First-principles data

| Crystal | Symmetry | Case | Functional | Remark | Result |
|---|---|---|---|---|---|
| monoclinic InGaAl4P2Sb4 | Cm | - | vdW-DF-cx | doubtful: it includes the strain energy of another functional's geometry | E_form -0.21 eV atom⁻¹ |
| tetragonal MgCu2GeSe4 | I-42m | neutral copper on the magnesium site, 32-atom cell, from the pure elements | r2SCAN+D3(BJ) | - | E_f 2.36 eV |